Nb1 O8 Ta1 Y2 (C2) / PBE0@PBE / theoretical maximum bandgap in the neighbourhood of the Fermi energy 6.367 eV / theoretical HOMO-LUMO gap 6.367 eV